DFT results

Q: What does DFT (PBE) give for ordered InSb$_{0.25}$P$_{0.75}$ (P-43m)?
A: The empirical Vickers hardness estimate is 3.923 GPa, the longitudinal acoustic velocity (polycrystalline average) is 4.207 km s⁻¹, the transverse wave speed c$_{T}$ in a polycrystalline solid is 2.313 km s⁻¹ and the elastic Debye temperature θ$_{D}$ is 250.4 K.

Task: estimate the DFT (PBEsol) result for a (100)-oriented alpha-cristobalite GeO$_{2}$ surface (P4$_{1}$2$_{1}$2) (10.0 Å thick layer).
Answer: VBM depth below vacuum 8.28 eV

Q: What does PET-OMat-S (machine-learned potential) give for intermetallic FeCoNi (I4mm) (remark: without LO-TO splitting)?
A: The top zone-centre optical mode is 259 1/cm.

Q: What does DFT (PBE) give for a (010)-oriented α-PbO2-type SnO$_{2}$ surface (Pbcn) (5.8 Å thick layer)?
A: The VBM depth below vacuum is 7.35 eV.
Experiment gives SnO2 (P42/mnm) an ionisation energy of 8.6 eV.

Q: What does DFT (r2SCAN) give for a (0001)-oriented film of SiO$_{2}$ (~7 Å thick, outermost O replaced by Se)?
A: The electron affinity χ is 3.95 eV.

Task: estimate the r2SCAN+D3(BJ) result for a (100)-oriented BiBaO$_{2}$Cl surface (Cmcm) (5.8 Å thick layer).
Answer: surface energy per unit area 0.89 J m-2

Q: What does DFT (r2SCAN) give for a (0001)-oriented hcp Cu surface (P6$_{3}$/mmc) (16.5 Å thick layer)?
A: The electronic density of states near the Fermi level (within about 0.2 eV) is 0.325 states/eV per atom.

Q: What does DFT (PBE) give for titanium chromium oxide (TiCrO$_{4}$) (Cmmm)?
A: The average volume per atom is 10.2 A^3/atom.